Calculated properties

formula	theory	remark	0 K thermochemical threshold energy [eV]
the gas-phase ion-pair formation e⁻ + GaMe2(O2CH) → GaMe2⁺ + O2CH⁻ + e⁻	CCSD(T)//ωB97X-D3(BJ)	not checked against measurements	7.67
GaCl2⁻ formation through loss of neutral GeH3 in DEA to gaseous Ga(GeH3)Cl2	CCSD(T)//ωB97X-D3(BJ)	not checked against measurements	-0.21